Compound; Symmetry; Functional; Electron effective mass [m0]
Sr₂SbI; R-3m, no. 166; r2SCAN+rVV10; 0.39
InAgRb₂Cl₆ double perovskite; -; r2SCAN+rVV10; 0.30